Computed values

Within r2SCAN+rVV10, Hg₃UF₆ (P3̄1m, trigonal) is found to have a number of 2p electrons per fluorine atom in filled states of 5.4 and a band center ε_2p − EF of occupied F states of -5.08 eV.